Computed values

crystal	symmetry	case	method	remark	result	experiment
Sn₂MgO₃	Pmn2₁, no. 31	(001) biaxial strain, ε = +2%	GGA-PBEsol	doubtful	refractive index at 589 nm 3.048	-
Rb2Ga2PbSn	P4mm	-	TM	-	refractive index at 589 nm 3.061; refractive index at 193 nm 0.379; extinction coefficient at 193 nm 1.454	-
Mo₃CrAl₂C₂	P3m1, no. 156	-	r2SCAN meta-GGA	-	refractive index at 589 nm 2.916; refractive index at 193 nm 2.081; extinction coefficient at 193 nm 2.830	-
TaPt	Pm-3m, no. 221	-	GGA-PBEsol	doubtful: two programs disagree under PBEsol	refractive index at 589 nm 0.673; refractive index at 193 nm 1.935; extinction coefficient at 193 nm 2.889	-
Fe₇Pt	P4/mmm, no. 123	-	GGA-PBEsol	doubtful	refractive index at 589 nm 3.188; extinction coefficient at 589 nm 3.683; extinction coefficient at 193 nm 1.996	-
PbGe2SSe2	Imm2	at 6 GPa	GGA-PBEsol	doubtful	refractive index at 589 nm 5.545	-
MnGaNO	Pca2₁, no. 29	-	AM05	not the ground state; doubtful	refractive index at 589 nm 2.470	-
TaAu2Pd	Pmmn	-	r2SCAN meta-GGA	doubtful: two programs disagree under PBEsol	refractive index at 589 nm 3.716	-
Ti₃Fe₄Ga	P4/mmm, no. 123	(001) biaxial strain, ε = +4.5%	r2SCAN meta-GGA	doubtful: two programs disagree under PBEsol	refractive index at 589 nm 4.799; extinction coefficient at 589 nm 3.330; extinction coefficient at 193 nm 2.083	-
Ga₄SbBi₃	P-43m, no. 215	-	SCAN	doubtful	refractive index at 589 nm 3.422	-
ferberite (ferrous tungstate)	P2/c, no. 13	(001) biaxial strain, ε = +2.25%	r2SCAN meta-GGA	-	refractive index at 589 nm 2.212; refractive index at 193 nm 1.782	unstrained FeWO4 (ferberite, P2/c): refractive index = 2.305 (single listed value for biaxial crystal)
PbSn₂ZnTe₄	Pmm2, no. 25	under 1.5 GPa pressure	GGA-PBEsol	doubtful	refractive index at 589 nm 4.133	-